Calculated properties

At the ωB97X-D3(BJ) level, gaseous CoCl2(SMe2) (name: dichloro(dimethyl sulfide)cobalt) shows a q_Hirshfeld(Co) of 0.32 e, a Hirshfeld charge on each Cl atom of -0.31 e, a Hirshfeld charge on the dimethyl sulfide ligand of 0.29 e, an integrated spin density on the Co atom (Hirshfeld partitioning) of 2.66, an unpaired spin population on each chlorine from Hirshfeld analysis of 0.12 and a Hirshfeld spin population on the dimethyl sulfide ligand of 0.10.

According to ωB97X-D3(BJ), gaseous Co(allyl)(CO) (name: (allyl)(carbonyl)cobalt) has a q_Hirshfeld(Co) of 0.20 e, a sum of Hirshfeld atomic charges over the allyl ligand of -0.18 e, a q_Hirshfeld(CO) of -0.02 e, an integrated spin density on the Co atom (Hirshfeld partitioning) of 1.89, a Hirshfeld spin population on the allyl ligand of 0.10 and an unpaired spin population on the carbon monoxide ligand from Hirshfeld analysis of 0.01.

At the ωB97X-D3(BJ) level, gaseous CoCl2(C2H4)⁺ (quintet, cation of: dichloro(ethylene)cobalt) (remark: a ground state's spin is unsure) shows a q_Hirshfeld(Co) of 0.56 e, a Hirshfeld charge on each Cl atom of 0.03 e, a Hirshfeld charge on the C2H4 ligand of 0.39 e, an integrated spin density on the Co atom (Hirshfeld partitioning) of 2.92, an unpaired spin population on each chlorine from Hirshfeld analysis of 0.47 and a Hirshfeld spin population on the ethylene ligand of 0.15.

At the ωB97X-D3(BJ) level, gaseous Co(O)H2⁻ (triplet, anion of: dihydridooxocobalt) (remark: a ground state's spin is unsure) shows a q_Hirshfeld(Co) of -0.09 e, a q_Hirshfeld(O) of -0.55 e, a minimum Hirshfeld charge on a single H atom of -0.24 e, a Hirshfeld charge of the most positive hydrogen atom of -0.12 e, an integrated spin density on the Co atom (Hirshfeld partitioning) of 1.77 and an integrated spin density on the O atom (Hirshfeld partitioning) of 0.28.